Calculated properties

Formula, Space group, Case, Method, Electron affinity [eV]
magnesium metasilicate, C2/m, "(001) face, 22.1-Å-thick slab", revPBE, 2.9
ZrTi3O8, Cmmm, "(100) surface, 9.7 Å film", DFT (PBE), 5.6